Calculated properties

Task: estimate the PET-MAD-S 1.6 (machine-learned potential) result for P incorporated on the C sublattice (site 1 of 3) in ordered Sn₀.₂Si₀.₈C (I4̄m2) (1 in 25).
Answer: energy of substitution 0.72 eV

Q: What does PET-MAD-S 1.6 (machine-learned potential) give for Ta incorporated on the Zr sublattice in rock salt zirconium monocarbide (1 in 16)?
A: The energy of substitution is 0.36 eV.